## hafnium indium carbide MAX phase (P63/mmc), isolated Mg solute atom
r2SCAN results
remark: it replaces In
solution energy at the solubility limit: 0.12 eV
solute misfit volume: 2.3 Å³ per solute atom

## Pb5Ti5O14 (P1), Ti vacancy, site 1a at 0.62 0.96 0.8
r2SCAN with HSE06 band edges results
remark: further charges may be stable; Its formation energy is below zero at every Fermi level, so either the crystal takes up this defect in bulk, or a competing phase that would limit it isn't listed
(0/+2) thermodynamic transition level above the valence band edge: 0.53 eV
(0/+2) thermodynamic transition level below the conduction band edge: 0.85 eV
(-2/0) thermodynamic transition level above the valence band edge: 0.75 eV
(-2/0) thermodynamic transition level below the conduction band edge: 0.63 eV

## BeSiAsP (I212121), C replacing P
HSE06 results
(-1/0) thermodynamic transition level above the valence band edge: 0.07 eV
(-1/0) thermodynamic transition level below the conduction band edge: 1.46 eV

## (132)-oriented Cu2SnO3 surface (Imm2), top layer Cu, then SnO2 and, on the other side, top layer CuO, then SnO2
r2SCAN results
averaged surface energy E_surf: 0.36 J/m2
mean direction-averaged surface stress (tensile positive): 0.9 N/m

## PuI2 (P63mc)
r2SCAN+rVV10 results
total magnetic moment per atom: 2.00 μB per atom

## NixCa1−xNb2O6 (x = 0.667) (Pbcn), disordered solid solution
r2SCAN+U results
mean atomic volume: 11.7 Å³ per atom

## CuP10 (P-1), S replacing P, lattice site 2i, frac. coords [0.25, 0.91, 0.55]
r2SCAN+rVV10 with HSE06 band edges results
(0/+1) thermodynamic transition level above the valence band edge: 1.20 eV
(0/+1) thermodynamic transition level below the conduction band edge: 0.47 eV
(-1/0) thermodynamic transition level above the valence band edge: 1.39 eV
(-1/0) thermodynamic transition level below the conduction band edge: 0.28 eV

## barium zinc pyrophosphate (P-1), Zn interstitial, growth conditions most conducive to defect formation
r2SCAN with HSE06 band edges results
remark: further charges may be stable
midgap formation energy: 2.50 eV

## monoclinic HfO2 (P21/c), Sr on Hf's site next to Y on Hf's site
HSE06 results
remark: the host may rearrange around Sr_Hf–Y_Hf(0); the host may rearrange around Sr_Hf(+1)
E_b (Sr_Hf⁺¹ + Y_Hf⁻¹ ⇌ (Sr_Hf-Y_Hf)⁰, > 0 is attractive): 0.52 eV

## (100)-oriented rock-salt mercury telluride surface, top layer HgTe, then HgTe
r2SCAN+rVV10 results
out-of-plane displacement of outer tellurium atoms (positive away from the slab centre): 0.09 Å
out-of-plane displacement of outer mercury atoms (positive away from the slab centre): -0.07 Å

## (MgxMn1−x)2Si (x = 0.619) (Fm-3m), disordered solid solution
r2SCAN results
mixing enthalpy: 49.5 meV atom⁻¹
alloy interaction parameter: 0.315 eV per shared site
theoretical density: 2.83 g/cm3
excess volume relative to Vegard's law: 1.2 %

## copper zinc silicon sulfide (Pmn21), Al replacing Zn
r2SCAN with HSE06 band edges results
remark: further charges may be stable
number of unpaired electrons in the +1 charge state: 0.00
number of unpaired electrons in the 0 charge state: 1

## BeGeP2 (I-42d), Ge-on-P antisite defect
DD-RSH-CAM results
(0/+1) thermodynamic transition level above the valence band edge: 0.11 eV
(0/+1) thermodynamic transition level below the conduction band edge: 1.58 eV
(-1/0) thermodynamic transition level above the valence band edge: 0.66 eV
(-1/0) thermodynamic transition level below the conduction band edge: 1.03 eV

## Ca6In2O (Fm-3m), (110) surface, ending in half a plane of Ca over 2 Ca
r2SCAN results
electron work function: 2.70 eV

## Ca2BiF (P21/c), F on Bi's site, in the growth that favours it most
r2SCAN+rVV10 with HSE06 band edges results
remark: further charges may be stable
midgap formation energy: 1.33 eV

## SrLaAgSe2S (Cmcm), Ag vacancy
r2SCAN+rVV10 with HSE06 band edges results
FWHM at 300 K of the luminescence from electron capture by a centre of charge 0: 0.46 eV

## (110)-oriented La2Ni3 surface (Cmce), top layer half a plane of Ni, then LaNi
r2SCAN results
mean tensile surface stress (τ_11 + τ_22)/2: 2.0 N/m

## LaBi3S6 (P21/m), neutral vacant Bi site, Wyckoff position 2e at (0.59, 0.25, 0.15), Bi-rich limit
r2SCAN+rVV10 results
E_f: 3.15 eV

## AgZn2InS4 (I-42m), Tm on Ag's site, in the growth that favours it most
r2SCAN with HSE06 band edges results
remark: further charges may be stable
formation energy (charge +2, Fermi level at VBM): -0.39 eV
formation energy (charge 0, Fermi level at VBM): 3.50 eV

## Cu2SiSe2.25S0.75 (Cc), disordered solid solution
HSE06 results
computed band-gap energy (incl. SOC): 1.60 eV
computed band-gap bowing: 0.23 eV

## spinel zinc rhodium oxide, O interstitial, growth conditions most conducive to defect formation
r2SCAN with HSE06 band edges results
remark: further charges may be stable
formation energy (charge 0, Fermi level at VBM): 2.80 eV
formation energy (charge -1, Fermi level at VBM): 5.34 eV
formation energy (charge -2, Fermi level at VBM): 7.52 eV

## TiSnO4 (I41md), vacant Sn site, growth conditions most conducive to defect formation
r2SCAN with HSE06 band edges results
remark: further charges may be stable
formation energy (charge +1, Fermi level at VBM): 5.09 eV
formation energy (charge 0, Fermi level at VBM): 6.46 eV
formation energy (charge -1, Fermi level at VBM): 7.73 eV
formation energy (charge -2, Fermi level at VBM): 9.52 eV
formation energy (charge -4, Fermi level at VBM): 11.40 eV

## (010)-oriented Ba3Ga4O9 surface (P-1), top layer Ba, then O, from the bulk band edges
r2SCAN results
VBM depth below vacuum: 4.46 eV

## calcium metagermanate (P-1), O interstitial, growth conditions most conducive to defect formation
r2SCAN with HSE06 band edges results
formation energy (charge +2, Fermi level at VBM): 1.40 eV
formation energy (charge +1, Fermi level at VBM): 1.05 eV
formation energy (charge 0, Fermi level at VBM): 2.33 eV
formation energy (charge -1, Fermi level at VBM): 5.56 eV
formation energy (charge -2, Fermi level at VBM): 7.86 eV

## (001)-oriented tetragonal Ru2Ge3 surface, top layer half a plane of RuGe2, then Ru, from the bulk band edges
r2SCAN results
electron affinity χ: 4.00 eV

## (110)-oriented ScFe2Si2 surface (Pbcm), top layer Si, then Fe
r2SCAN results
mean tensile surface stress (τ_11 + τ_22)/2: -0.9 N/m

## (110)-oriented CuBe2GaS4 surface (I-42m), top layer CuGaS2, then Be2S2, from the bulk band edges
HSE06 results
electron affinity χ: 2.72 eV

## (001)-oriented AgMg2InSe4 surface (Cm), top layer Se, then In, from the bulk band edges
r2SCAN+rVV10 results
VBM depth below vacuum: 4.84 eV

## La2MoO5 (I4/m), (101) surface, ending in O over LaO, from the bulk band edges
r2SCAN+U results
VBM depth below vacuum: 4.70 eV

## (001)-oriented Ti4NiIr3 surface (I4/mmm), top layer half a plane of Ir, then 2 Ti, NiIr, 2 Ti, 2 Ir and 2 Ti
r2SCAN results
out-of-plane displacement of outer iridium atoms (positive away from the slab centre): -0.38 Å

## CuAl0.875Ga0.125Te2 (I-42d), random alloy
r2SCAN+rVV10 results
ΔH_f: -0.39 eV atom⁻¹

## Ge (Fd-3m), Cu migration by the interstitial mechanism, diamond-cubic, charge +1
HSE06 results
remark: The lowest form's or the saddle's largest moves, in the smaller cell and then in HSE06, add up to over 0.8 Å, so HSE06's value is less sure
migration barrier for 3D diffusion: 0.03 eV